DFT results

compound	symmetry	method	formation energy [eV/atom]
CaGa2Sn	Pnma	r²SCAN+D3(BJ)	-0.41